DFT results

Compound & Space group & Case & Theory & Result & experimental value \\
\hline
L12 NbZn$_{3}$ & - & - & PBEsol & modulus of rigidity 83 GPa; Young's modulus 207 GPa & - \\
La$_{3}$SnTe$_{2}$ & C2/c, monoclinic & - & r2SCAN+rVV10 & bulk modulus 56 GPa & - \\
B$_{2}$CaRh$_{3}$ & P6/mmm, hexagonal & - & r2SCAN & density ρ 7.88 g/cm3; decomposition energy (negative if stable) -10 meV/atom; cohesion energy 5.82 eV atom⁻¹; Fermi-level density of states 0.18 per eV per atom & - \\
ScRhSb & Pnma & (201) surface & r2SCAN & surface energy per unit area 1.2 J m⁻² & - \\
wurtz-stannite CdCu$_{2}$S$_{4}$Sn & - & - & r2SCAN & density ρ 4.77 g/cm3; decomposition energy (negative if stable) 9 meV/atom; cohesion energy 3.50 eV atom⁻¹ & CdCu2S4Sn (stannite, I-42m): density 4.778 g/cm³ (300 K, X-ray) \\
HgCd3Se4 & P-4m2 & - & r2SCAN+rVV10 & magnetic moment per atom 0.0 μB per atom & - \\
LaNb3O9 & Cmcm & - & r2SCAN & average volume per atom 13 Å^3/atom & - \\
Ca$_{2}$O$_{4}$Sn & P4$_{1}$22, tetragonal & - & HSE06 & calculated bandgap 4.6 eV & Ca2O4Sn (Pbam): band gap 5.05 eV \\
(101) AsAuTe surface & C2/m, monoclinic & - & r2SCAN+rVV10 & workfunction 4.6 eV & - \\
AsGaO$_{4}$ & Cmmm, orthorhombic & - & r2SCAN & magnetic moment per atom 0.0 μB per atom & - \\
Cs$_{2}$In$_{4}$O$_{7}$ & P$\bar{3}$1m, trigonal & - & r2SCAN & density ρ 6.55 g/cm3; decomposition energy (negative if stable) 21 meV/atom; cohesion energy 4.11 eV atom⁻¹ & - \\
CGaTa$_{3}$ & Cmcm, orthorhombic & - & r2SCAN, Reuss's bound at 300 K & r2SCAN Reuss-averaged bulk modulus at 300 K 224.7 GPa & - \\
Mg$_{3}$O$_{6}$Te & R3, rhombohedral & - & G0W0 from r2SCAN & offset of the lowest direct bandgap above the fundamental bandgap in one-shot GW before excitonic corrections 0.13 eV & - \\
Fe11Ga13O32 & P-1 & - & r2SCAN+U & bulk modulus 199 GPa & - \\
Ge$_{3}$Sr & I4/mmm, tetragonal & - & r2SCAN & density ρ 5.57 g/cm3; decomposition energy (negative if stable) 144 meV/atom; cohesion energy 3.64 eV atom⁻¹; Fermi-level density of states 0.38 per eV per atom & - \\
Mg$_{2}$O$_{9}$V$_{4}$ & Cc, monoclinic & - & r2SCAN+U & average volume per atom 10 Å^3/atom & - \\
CdGeLi$_{2}$ & Fm$\bar{3}$m, cubic & - & r2SCAN+rVV10 & bulk modulus 47 GPa & - \\
Mg3RhIn & Cmcm & (010) surface & r2SCAN & workfunction 3.6 eV & - \\
FePt8Ga7Sn8 & F-43m & element: Fe & r2SCAN & maximum isomer shift difference Δδ between ⁵⁷Fe sites 0.00 mm/s; ⁵⁷Fe Mössbauer quadrupole splitting ΔE$_{Q}$ 0.10 mm/s & - \\
FeGa7Mo8O32 & Fmm2 & - & r2SCAN+U & density ρ 5.92 g/cm3; decomposition energy (negative if stable) 24 meV/atom & - \\
BaIn$_{2}$Te$_{4}$ & Cccm, orthorhombic & - & the study of doping limits (r2SCAN, against HSE06's band edges) & depth of the n-type pinning level below the bottom of the conduction band -0.33 eV; p-type doping limit relative to the valence band maximum 0.28 eV; doping limit (lesser of n-type and p-type) -0.33 eV & - \\
(112) CuAu-I ordered In$_{0.5}$Ga$_{0.5}$As surface & - & - & the study of adsorption in HSE06 (starting from r2SCAN's structures) & hybrid-DFT (HSE06) adsorption energy for *O 1.12 eV; hybrid-DFT (HSE06) adsorption energy for *S 0.18 eV; E$_{ads}$(O) − E$_{ads}$(S) (HSE06) 0.94 eV & - \\
δ′-NNb & - & B$_\text{i}$ & r2SCAN & binding energy of a single interstitial B atom -5.58 eV; volume change on inserting one B atom 9.6 Å3; difference in total cell magnetic moment (with minus without one interstitial B atom) 0.00 μB & - \\
La2Sc2O & P-3m1 & - & r2SCAN & formation enthalpy -1.1 eV atom⁻¹ & - \\